Calculated properties

* InHI2 in Immm: r²SCAN electronic dielectric constant 5.24, wavenumber of the lowest optical phonon at the Γ point 37 cm-1, highest zone-centre phonon wavenumber with the longitudinal-optical (LO) correction 1363 cm-1, mean wavenumber of the polar vibrational modes 47 cm-1
* LiInSnTe4 in I-4: at 0 K, r2SCAN+rVV10 max. clamped EO coefficient rij 9.31 pm/V, maximum n³r (clamped) 207.6 pm/V, maximum clamped electro-optic figure of merit n³r/ε (ε along the field) 19.94 pm/V
* K2Pd5Se6 in R-3m: r²SCAN formation energy per atom -0.64 eV/atom
* Cs2NaSbF6 in Fm-3m: r²SCAN electronic dielectric constant 2.47, wavenumber of the lowest optical phonon at the Γ point 69 cm-1, highest zone-centre phonon wavenumber with the longitudinal-optical (LO) correction 443 cm-1, mean wavenumber of the polar vibrational modes 125 cm-1